loss of one O atom from adsorbed HCOOH to the Mo(110) surface, leaving CHOH* and O*, at a (CH$_{3}$)$_{3}$CN precoverage of 2.9 per nm², 1.75 nm² cell
functional: harmonic transition-state theory on optB88-vdW//rev-vdW-DF2
remark: the same calculation in rev-vdW-DF2 missed its lab check on clean surfaces' barriers; any barrier to entering the layer is left out
decadic logarithm of the reactive sticking coefficient at 300 °C in the absence of blocking by the layer: 0.0

CH$_{3}$CH$_{2}$OH* → CH$_{2}$CH$_{2}$OH* + H* on Ir(111) precovered with 7.8 Cl/nm², 1.03 nm² cell
functional: harmonic transition-state theory on rev-vdW-DF2
remark: this method missed its lab check on clean surfaces' barriers; the barrier may be too high, as the path starts above the reactants' lowest state; the search may have missed a lower arrangement of the layer
decadic logarithm of the reactive sticking coefficient at 300 °C in the absence of blocking by the layer: -11.2